DFT results

Within SCAN, an In substitutional on Zr in WZrSe3Te (space group P-3m1, No. 164) (16.7% In-doped) is found to have a near-Fermi-level density of states (DOS, window half-width ≈ 0.4 eV) of 0.241 states/eV per atom.
A Mn substitutional on Bi (site 2 of 2) in Ba8Bi5Te (space group I-4, No. 82) (sublattice concentration 1/10) was studied in PBEsol, where its near-Fermi-level density of states (DOS, window half-width ≈ 0.4 eV) equals 0.337 states/eV per atom, its spin polarisation of the electronic states near the Fermi level equals -35.11 %, its total spin moment ms of the cell equals 4.532 μ_B and its max. atomic spin moment ms equals 4.410 μ_B.
A Nb substitutional on Ta (next to 12 Co, 1 Ta and 3 W) in Ta3WCo8 (space group P3m1, No. 156) (sublattice concentration 1/9) was studied in r2SCAN, where its near-Fermi-level density of states (DOS, window half-width ≈ 0.4 eV) equals 1.375 states/eV per atom.
Within PBEsol, a neutral Ti-site vacancy in TiMo5Ir2 (space group P-4m2, No. 115) (32-atom supercell) is found to have a near-Fermi-level density of states (DOS, window half-width ≈ 0.4 eV) of 0.963 states/eV per atom.
A neutral W-site vacancy in WMoSiGe3 (space group Cm, No. 8) (36-atom supercell) was studied in rMS-RPBEl, where its near-Fermi-level density of states (DOS, window half-width ≈ 0.4 eV) equals 0.187 states/eV per atom.
Within r2SCAN, an Ag substitutional on Ir in Y4IrIn (space group F-43m, No. 216) (sublattice concentration 1/4) is found to have a near-Fermi-level density of states (DOS, window half-width ≈ 0.4 eV) of 0.816 states/eV per atom.
Within r2SCAN, HfZrNb2N4 (space group P3m1, No. 156) is found to have a near-Fermi-level density of states (DOS, window half-width ≈ 0.4 eV) of 0.259 states/eV per atom.
Within HSE06, a Sn substitutional on Ga in HfZr2Ga2 (space group P4/mbm, No. 127) (sublattice concentration 1/12) is found to have a near-Fermi-level density of states (DOS, window half-width ≈ 0.4 eV) of 0.786 states/eV per atom.
An In substitutional on Mg (14-fold site) in Ca2Mg3Y (space group P4/mmm, No. 123) (sublattice concentration 1/12) was studied in AM05, where its near-Fermi-level density of states (DOS, window half-width ≈ 0.4 eV) equals 0.879 states/eV per atom.
Within MS0, an Au substitutional on Cu in ScCuGa2 (space group Cmcm, No. 63) (sublattice concentration 1/8) is found to have a near-Fermi-level density of states (DOS, window half-width ≈ 0.4 eV) of 0.376 states/eV per atom.
Neutral Ta on the vanadium site in TaVW4 (space group P4/mmm, No. 123) (24-atom supercell) was studied in LAK, where its near-Fermi-level density of states (DOS, window half-width ≈ 0.4 eV) equals 0.476 states/eV per atom.
Within BEEF-vdW, LaNiO3 (space group Imma) is found to have a near-Fermi-level density of states (DOS, window half-width ≈ 0.4 eV) of 0.310 states/eV per atom, a spin polarisation of the electronic states near the Fermi level of -14.33 % and a max. atomic spin moment ms of 0.374 μ_B.
Within LDA, a N substitutional on C in a sheet of Sc4C2F3 (sublattice concentration 1/8) is found to have a near-Fermi-level density of states (DOS, window half-width ≈ 0.4 eV) of 0.304 states/eV per atom.
A neutral Co-site vacancy (site 1 of 2) in MgCo2BiO6 (space group R3, No. 146) (40-atom supercell) was studied in r2SCAN+rVV10, where its near-Fermi-level density of states (DOS, window half-width ≈ 0.4 eV) equals 0.173 states/eV per atom.
Within OFR2, TiTa3Co7Cu (space group P3m1, No. 156) is found to have a near-Fermi-level density of states (DOS, window half-width ≈ 0.4 eV) of 1.358 states/eV per atom, a spin polarisation of the electronic states near the Fermi level of -16.17 % and a max. atomic spin moment ms of 1.028 μ_B.
A Gd substitutional on Y in YIrZn (space group P31m, No. 157) (sublattice concentration 1/9) was studied in HSE12, where its near-Fermi-level density of states (DOS, window half-width ≈ 0.4 eV) equals 0.356 states/eV per atom, its spin polarisation of the electronic states near the Fermi level equals 2.49 %, its total spin moment ms of the cell equals 7.105 μ_B and its max. atomic spin moment ms equals 7.092 μ_B.
Ba2Pt3Ga (space group Pmm2) was studied in r2SCAN, where its near-Fermi-level density of states (DOS, window half-width ≈ 0.4 eV) equals 0.480 states/eV per atom.
Within HSE06, Ag substituting for Cr in C11b Cr2Al (space group I4/mmm) (1 in 18) is found to have a near-Fermi-level density of states (DOS, window half-width ≈ 0.4 eV) of 0.420 states/eV per atom.
Au12Cu3Zn (space group P4/mmm, No. 123) was studied in r2SCAN-L (remark: doubtful), where its near-Fermi-level density of states (DOS, window half-width ≈ 0.4 eV) equals 0.319 states/eV per atom.
Within PBEsol, WMo2CrC4 (space group Pmm2, No. 25) is found to have a near-Fermi-level density of states (DOS, window half-width ≈ 0.4 eV) of 0.253 states/eV per atom.
A neutral Pt-site vacancy (site 2 of 5) in RuPt14Pd (space group P4/mmm, No. 123) (32-atom supercell) was studied in HSE06, where its near-Fermi-level density of states (DOS, window half-width ≈ 0.4 eV) equals 1.103 states/eV per atom.
Ni6CuGe (space group P-6m2, No. 187) was studied in MS-PBEl, where its near-Fermi-level density of states (DOS, window half-width ≈ 0.4 eV) equals 0.899 states/eV per atom, its spin polarisation of the electronic states near the Fermi level equals -47.54 % and its max. atomic spin moment ms equals 0.453 μ_B.
A W substitutional on Mo (site 2 of 4) in Ti4Mo4C3N5 (space group P3m1, No. 156) (8.33% W-doped) was studied in PBEsol, where its near-Fermi-level density of states (DOS, window half-width ≈ 0.4 eV) equals 0.495 states/eV per atom.
Within SOGGA, VCoGe (space group Pnma, No. 62) is found to have a near-Fermi-level density of states (DOS, window half-width ≈ 0.4 eV) of 0.909 states/eV per atom.